{"compound": "PdSO3", "space_group": "No. 11", "method": "r2SCAN+rVV10", "remark": "without LO-TO splitting", "highest phonon wavenumber at q = 0 (without LO–TO splitting) [cm⁻¹]": 1098}